Simulation summary

## (100)-oriented Si0.5Ge0.5 in the 2×1 dimer reconstruction with one chemisorbed Cl at every dimer atom, C atom (in C4H10AlO; bonded to H, O and 2 C) of reacted AlMe2(OiPr) (split into C4H10AlClO (with Cl from the slab, with no bond to the surface) and CH3 (on Ge)), coverage 0.82 per nm²
r2SCAN ΔSCF on r2SCAN+rVV10 geometries results
remark: its lab check passed, but had no case like this; one random arrangement of the alloy; other products may be lower
C 1s binding energy (referenced to the vacuum level of the adsorbate-free surface, calibrated to one measured line): 291.22 eV

## third transition state in the aqueous cleavage of the Si-O bond of SiF3-OSn(OH)3 (a cluster model of a silicate of Sn) by H3PO4, 3 further explicit waters, etchant at 1 mol/L, associative path; at this point: Si-O forms
B3LYP-D4/C-PCM results
Si–O(leaving group) distance: 1.781 Å
imaginary frequency magnitude: 48 cm^-1
d(Si–O) of the forming bond: 3.134 Å
bond angle between the attacking and departing groups: 71 degrees

## gas-phase dissociative electron attachment e⁻ + Y(OH)(OEt)2 → Y(OH)(OEt)⁻ + OEt
r2SCAN-D4//ωB97X-D3(BJ) results
remark: not checked against measurements; a structure keeps a stray imaginary mode
thermochemical onset at 0 K: 3.88 eV

## monoclinic hafnia [No. 14], N at an interstitial site next to a Si dopant on a Hf site, charge +2, spin 1/2, about C1 symmetry, nucleus: Si with 4 O at 1.64 to 1.85 Å and 1 N at 1.78 Å, part of the defect, 1.78 Å from the atom with the most spin
PBEsol on HSE06 geometries results
remark: the isotropic part lacks core polarization
isotropic hyperfine constant a(²⁹Si): 17.9 MHz
²⁹Si dipolar hyperfine coupling T (A∥ = a_iso + 2T): -0.83 MHz

## Si (silicon), Cr at an interstitial site next to substitutional Sn, charge +1, spin 5/2, about C2v symmetry, nucleus: Si with 4 Si at 2.33 to 2.35 Å, 4.8 Å from the atom with the most spin, mean of 2 alike
DD-PBE0 on HSE06 geometries results
remark: the isotropic part lacks core polarization
isotropic hyperfine constant a(²⁹Si): -3.28 MHz
²⁹Si dipolar hyperfine coupling T (A∥ = a_iso + 2T): -0.27 MHz

## a-SiO2 (4.1 OH/nm²), band of the rock of CH3 bonded to N (the 3rd highest in wavenumber of 3 such; 2 modes per cell) at the reacting site before the step O-H* + (O)2Hf(C5H5)(NMe2)* → (O)3Hf(C5H5)* + HNMe2 (earlier: HfCp(NMe2)3 binds at O-H and loses NMe2 as HNMe2, then the grafted group loses NMe2 as HNMe2 to another O-H), 1.5 nm² cell
GGA-PBEsol results
remark: not checked against measurements; one small patch, and a learned potential made the glass
IR intensity per cell with the field normal to the surface: 0.1 km/mol

## magnesium aluminate spinel [No. 227], Re dopant on an Al site
r²SCAN results
remark: the spin is unsure
number of unpaired spins in charge state -2: 0.0
local magnetic moment on the Re atom in charge state +3, within its PAW sphere: 0.82 Bohr magnetons
local magnetic moment on the Re atom in charge state +2, within its PAW sphere: 1.68 Bohr magnetons
local magnetic moment on the Re atom in charge state +1, within its PAW sphere: 2.53 Bohr magnetons
local magnetic moment on the Re atom in charge state 0, within its PAW sphere: 1.74 Bohr magnetons
local magnetic moment on the Re atom in charge state -1, within its PAW sphere: 0.88 Bohr magnetons

## (001) silicon with ZrO2 over an interlayer of SiO2, O atom (bonded to 3 Zr at 1.94 to 2.27 Å; 2.5 Å from the defect's centre; 3.4 Å into the amorphous ZrO2 from the SiO2/ZrO2 interface nearest the channel's lower face) at interstitial O (charge -2; 3.2 Å into the amorphous ZrO2 from the SiO2/ZrO2 interface nearest the channel's lower face) in a stack
HSE06 ΔSCF results
remark: atoms' shifts narrowly missed their lab check; one small model of the interface; includes a wider rearrangement of the stack
O 1s binding energy shift with respect to the same atom without the defect: -0.57 eV

## clean Ge(111)-2x2, adatom model, reaction SiH3Cl(g) → SiH3* + Cl* (dissociative adsorption; SiH3 goes to the Ge rest atom and Cl to the Ge adatom) at an adatom and the nearest rest atom (bare Ge and bare Ge), 1.66 nm² cell
transition-state theory on RPBE//r2SCAN+rVV10 results
remark: r2SCAN+rVV10 missed its lab check on barriers
log10(rate/s⁻¹) per free site from the gas at 1 Torr, 300 °C: -4.7
log10(rate/s⁻¹) per free site from the gas at 1 Torr, 400 °C: -3.8
log10(rate/s⁻¹) per free site from the gas at 1 Torr, 500 °C: -3.0

## Al3Ir [P63/mmc], free-standing 0.64 nm thick (11-20) film, 3 atomic layers
PBEsol on rescaled r2SCAN geometries results
electronic density of states at the Fermi energy, N(E_F): 0.370 states/(eV atom)

## Zn2SnO4 (P4122) with Si on 6.25% of the Zn sites (1.5×10²¹ cm⁻³), periodic array of neutral dopants, site beside 4 O, at the undoped r2SCAN lattice, site symmetry 2, no spin-orbit coupling
TASK on r2SCAN geometries results
remark: not checked against measurements; another form is close in energy, and other methods may prefer it
change in VBM energy due to doping, with the host atom cores as reference: -0.086 eV
retained spectral weight at the valence band maximum (VBM): 86 %
percentage contribution of silicon to the valence band maximum (VBM): 0.0 %
dopant-induced CB edge shift (host-core reference): -0.297 eV
band-unfolding weight of the CBM state: 96 %
projection of the CBM state onto Si: 1.5 %

## reaction Cu(hfac)(cod)* → Cu(CF3C(O)CC(CF3)O)(cod)* + H* on Al-terminated θ-CuAl2(001) precovered with 3.8 CH3 per nm², 1.83 nm² cell, cod: 1,5-cyclooctadiene, hfac: hexafluoroacetylacetonate
harmonic transition-state theory on r2SCAN+rVV10//rev-vdW-DF2 results
remark: the same calculation in rev-vdW-DF2 missed its lab check on clean surfaces' barriers; the surface itself rearranges; a bond is so stretched that an adsorbate may be little more than its pieces; an adsorbed state may be short-lived; it may split as it lands; the search may have missed a lower arrangement of the layer; may be too fast, as any rise to the separated fragments isn't counted
log10 k_fwd (s⁻¹) at 200 °C: -11.8
log10 k_fwd (s⁻¹) at 300 °C: -7.3
log10 k_fwd (s⁻¹) at 400 °C: -4.1